First-principles data

rev-vdW-DF2 run on atomic H adsorbed on Rh(111) precovered with 1.9 hfac per nm², 1.57 nm² cell, hfac: hexafluoroacetylacetonate finished: shortest H–Rh bond length between adsorbate and surface = 1.83 Å